Calculations on trigonal In₂AgAuCu (space group P3m1) with DFT (r2SCAN) yield a wavenumber of the lowest-lying optical phonon at the Brillouin zone centre (negative if imaginary) of 50.37 cm⁻¹.